{"compound": "gas-phase formation of RuO(OH)2F2 and HF from RuO(OH)F3 and H2O by protonolysis", "method": "ωB97X-D3(BJ)", "new Ru–O bond length in the first product [Å]": 1.84, "MBO(Ru–O) for the new bond in the first product": 1.01, "Hirshfeld charge of Ru in the first product [e]": 0.94, "newly formed H–F bond distance in product 2 [Å]": 0.93, "Mayer bond order of the new H-F bond in the second product": 0.97}
{"compound": "product complex of the gas-phase abstraction Ru(chd)(CO)3 + O → Ru(cyclo[CH2CHCHCHCHCH])(CO)3 + OH", "system": "triplet; chd: 1,3-cyclohexadiene", "method": "ωB97X-V", "length of the additional Ru-O bond between the two reactants [Å]": 2.00, "Mayer bond order of the additional Ru–O bond between the two reactants": 0.84, "total Hirshfeld charge of the reactant 1 fragment [e]": 0.43, "total spin population on the atoms of the first reactant": 1.91}